Crystal, System, Functional, Remark, "Core-level C 1s binding energy (from the vacuum level of the adsorbate-free surface, calibrated to one measured line) [eV]"
α-cristobalite SiO₂(101) with OSiMe3 and OH coverages of 2.4 and 2.4 nm⁻², "C atom (in a molecule with no bond to the surface; bonded to 3 H and C; one of 2 alike) of intact adsorbed iPrOH, adsorbate coverage of 0.61 per nm²", r²SCAN ΔSCF on r²SCAN+rVV10 geometries, "its lab check passed, but had no case like this; one of several forms of this termination", 289.70